Computed values

MnGe4Te5 (Cm)
functional: r²SCAN
net magnetic moment: 0.00 μB/atom

C14 Laves phase ScTc2 (P63/mmc, #194)
functional: r²SCAN
shear modulus: 33 GPa
Young's modulus: 93 GPa